DFT results

r2SCAN + defect scattering theory run on AlHf [Cmcm], N at a vacancy of Al near Al on Hf's site (remark: not checked against measurements; another form has nearly the same energy) finished: orientationally averaged specific residual resistivity (dilute limit) = 55.6 μΩ cm per at.%, dρ_0,a/dc (c → 0) = 22.8 μΩ cm per at.%, specific residual resistivity along the b axis (dilute limit) = 78.3 μΩ cm per at.%, out-of-plane (c-axis) residual resistivity per at.%, dilute limit = 65.6 μΩ cm per at.%